First-principles data

PW6B95-D3(BJ)//ωB97X-D3(BJ) predicts that the reactant complex of the gas-phase abstraction Ir(EtCp)(CO)2 + OH → Ir(cyclo[C(CHCH3)CHCHCHCH])(CO)2 + H2O (spin multiplicity 2) (remark: not checked against measurements) has a relative enthalpy at 298 K (vs. separated reactants) of -66.1 kJ mol⁻¹.

r2SCAN-D4//ωB97X-D3(BJ) predicts that the pre-reaction complex of the gas-phase oxidative addition Ru(PF3)4 + HCl → RuHCl(PF3)4 (singlet state) (remark: not checked against measurements) has a relative enthalpy at 298 K (vs. separated reactants) of -46.0 kJ mol⁻¹.

ωB97M-V//ωB97X-D3(BJ) predicts that the reactant complex of the gas-phase oxidative addition Ru(C2H5)Cp(CO) + HF → RuH(C2H5)CpF(CO) (singlet state) (remark: not checked against measurements) has a relative enthalpy at 298 K (vs. separated reactants) of -34.9 kJ mol⁻¹.

r2SCAN-D4//ωB97X-D3(BJ) gives the ReHCl4···Al(CH3)2Cl product complex formed by gas-phase ligand exchange between ReCl5 and AlH(CH3)2 (total spin 1) (remark: not checked against measurements; strong spin-orbit coupling is left out) a relative enthalpy at 298 K (vs. separated reactants) of -210.4 kJ mol⁻¹.

r2SCAN-D4//ωB97X-D3(BJ) gives an intermediate of the gas-phase ligand exchange NbCp(CO)4 + AlCl3 → NbCl(CO)4 + AlCpCl2 (singlet state, old and new bonds both present) (remark: not checked against measurements) a relative enthalpy at 298 K (vs. separated reactants) of 2.3 kJ mol⁻¹.

ωB97M-V//ωB97X-D3(BJ) predicts that the pre-abstraction complex for MoBr4 + SiCl3 → MoBr3 + SiBrCl3 (gas phase) (on the quartet potential energy surface) (remark: not checked against measurements) has a relative enthalpy at 298 K (vs. separated reactants) of -54.9 kJ mol⁻¹.

PBE0-D3(BJ)//ωB97X-D3(BJ) gives the product complex of the gas-phase abstraction NiCl2 + SiCl3 → NiCl + SiCl4 (doublet) (remark: not checked against measurements) a relative enthalpy at 298 K (vs. separated reactants) of -173.5 kJ mol⁻¹.

r2SCAN-D4//ωB97X-D3(BJ) gives the encounter complex of the gas-phase protolysis Al(N(CH3)2)3 + N2H4 → Al(N(CH3)2)2(NH2NH) + HN(CH3)2 (singlet state) (remark: not checked against measurements) a relative enthalpy at 298 K (vs. separated reactants) of -98.0 kJ mol⁻¹.

PBE0-D3(BJ)//ωB97X-D3(BJ) gives the reactant complex of the gas-phase protolysis Hf(N(CH3)2)4 + N2H4 → Hf(N(CH3)2)3(NH2NH) + HN(CH3)2 (singlet) (remark: not checked against measurements) a relative enthalpy at 298 K (vs. separated reactants) of -52.5 kJ mol⁻¹.

ωB97M-V//ωB97X-D3(BJ) gives the reactant complex of the gas-phase protolysis MoO(OH)3Cl + H2O → MoO(OH)4 + HCl (singlet) (remark: not checked against measurements) a relative enthalpy at 298 K (vs. separated reactants) of -49.6 kJ mol⁻¹.

PW6B95-D3(BJ)//ωB97X-D3(BJ) gives the reactant complex of the gas-phase protolysis Ta(CH3O)5 + N2H4 → Ta(NH2NH)(CH3O)4 + CH3OH (singlet) (remark: not checked against measurements) a relative enthalpy at 298 K (vs. separated reactants) of -73.1 kJ mol⁻¹.

ωB97M-V//ωB97X-D3(BJ) gives an intermediate in the gas-phase ligand-exchange reaction Ga(C2H5)2F + Zn(C2H5)2 → Ga(C2H5)3 + Zn(C2H5)F (singlet state, old and new bonds both present) (remark: not checked against measurements) a relative enthalpy at 298 K (vs. separated reactants) of -69.1 kJ mol⁻¹.